When CaGaSiH (P3m1) (on the lattice of CaGaGeH) is calculated with r2SCAN meta-GGA, the theoretical minimum direct band gap is 1.476 eV. When CSi3 (P-4m2) (at 3 GPa) is calculated with DFT (PBE), the volume strain εV is -2.293 %. When tetragonal perovskite RbTaO3 (P4mm) is calculated with MACE-MPA-0 (machine-learned potential), the total energy with respect to the Amm2 structure is 0.18 meV per atom. We ran DFT (PBE) on calcite-type InBO3 (R-3c) (remark: without LO-TO splitting) and found that its highest Γ-point phonon frequency is 1195 cm-1. When monoclinic La4YLuO9 (#8) is calculated with MACE-MPA-0 (machine-learned potential), the formation energy is -3.60 eV/atom. When tetragonal AgZn2InSe4 (#121) is calculated with SevenNet-0 (machine-learned potential), the C44 is 18.26 GPa, the polycrystalline Poisson's ratio ν (Hill average) is 0.367, the longitudinal wave velocity of the polycrystalline aggregate is 3.553 km/s, the polycrystalline transverse sound velocity is 1.630 km/s and the Debye temperature (elastic) is 183.9 K. We ran r2SCAN meta-GGA on trigonal ZrSiC2 (#156) (+1.6% biaxial strain in the (0001) plane) and found that its cell parameter a is 3.363 Å, its c-axis length is 16.72 Å, its crystallographic density Dx is 4.360 g cm⁻³, its mean nearest-neighbour distance is 1.993 Å, its shortest C nearest-neighbour distance is 1.878 Å and its d_max from C to its first coordination shell is 2.209 Å. We ran DFT (PBE) on monoclinic HfSiGe2 (#6) (remark: without LO-TO splitting) and found that its highest Γ-point phonon frequency is 335 cm-1.